transition-state theory on ωB97M-V//r²SCAN+rVV10 with a CCSD(T) cluster correction run on α-cristobalite SiO2(101) with 4.9 single silanols per nm², reaction O-Si(OEt)3* + H2O → O-Si(OH)(OEt)2* + EtOH (co-reactant's ligand exchange; following O-H* + Si(OEt)4 → O-Si(OEt)3* + EtOH; the grafted Si is bonded to one O of the surface), 1.63 nm² cell (remark: r2SCAN+rVV10 missed its lab check on barriers; a higher saddle may lie on the way) finished: log10 of the rate in s⁻¹ per unoccupied site for gas-phase reactant at 1 Torr crossing the barrier at 100 °C = -9.8, log10 of the rate in s⁻¹ per unoccupied site for gas-phase reactant at 1 Torr crossing the barrier at 200 °C = -7.6, log10 of the rate in s⁻¹ per unoccupied site for gas-phase reactant at 1 Torr crossing the barrier at 300 °C = -6.2, log10 of the rate in s⁻¹ per unoccupied site for gas-phase reactant at 1 Torr crossing the barrier at 400 °C = -5.2, lg(k/s⁻¹), adsorbed state → TS, at 100 °C = -7.0, lg(k/s⁻¹), adsorbed state → TS, at 200 °C = -3.2